## ilmenite-type ZnSnO3 (R-3, No. 148)
DFT-r2SCAN results
shear modulus: 48 GPa
Young's modulus: 131 GPa

## AgGaTeSe (I212121)
DFT-HSE06 results
computed least direct gap: 1.32 eV

## Rb2Ti4O9 (C2/m, No. 12)
r2SCAN+U results
magnetic moment: 0.00 μB per atom

## Ba2SrSeO6 (Fm-3m, No. 225)
diffusion Monte Carlo on cohesion (with LDA's fixed nodes, against r2SCAN+rVV10) results
correction by diffusion Monte Carlo to the cohesive energy: -0.36 eV per atom

## Ag4TeSe2 (C2/m, No. 12)
DFT-r2SCAN results
volume: 24.7 Å³ per atom

## ScNi2Si3 (I4/mmm)
DFT-r2SCAN results
remark: metallic, and in good metals electrons carry most of the heat
electronic thermal conductivity by Wiedemann Franz at 300 K (PBEsol): 30.00 W/(m K)
Debye mean of the sound speeds: 4.60 km/s
highest sound speed in any direction: 7.68 km/s
lowest sound speed in any direction: 3.67 km/s
acoustic impedance of a polycrystal: 35.7 MRayl
least lattice thermal conductivity at 300 K by Cahill's model: 1.20 W/(m K)

## Pb4Hf3TeO13(10-17) surface (R3m, No. 160)
DFT-r2SCAN results
surface energy: 1.03 J/m²

## Ba3N2 (R-3c, No. 167)
DFT-HSE06 results
computed least direct gap: 0.81 eV

## K3NaSn3Se8 (P4/nbm, No. 125)
r2SCAN+rVV10 results
computed least direct gap: 1.84 eV

## Sr4Mn3O10 (Cmce)
r2SCAN+U results
largest atomic moment: 2.53 μB
magnetisation: 0.00 T
lead of parallel spins over the best other order: -23 meV per magnetic atom

## K4CdP2 (R-3m, No. 166)
DFT-HSE06 results
computed band gap: 1.47 eV

## Ga2Te5 (I4/m, No. 87)
r2SCAN+rVV10 results
density: 5.87 g/cm³
energy above competing phases: -15 meV/atom
cohesive energy: 2.94 eV/atom
measured: density = 5.85 g/cm³ (tetragonal, single crystal, directly measured density)

## ZrMn6Ga2Sn4 (P6/mmm, No. 191)
DFT-r2SCAN results
volume: 17.9 Å³ per atom

## Fe3Co(112) surface (P4/mmm, No. 123)
DFT-r2SCAN results
surface energy: 2.78 J/m²

## As2Te5 (Fdd2, No. 43)
r2SCAN+rVV10 results
volume: 36.3 Å³ per atom

## chalcopyrite ZnSiP2 (I-42d)
derived from G0W0@HSE06 results
widening of HSE06's gap by G0W0: 0.35 eV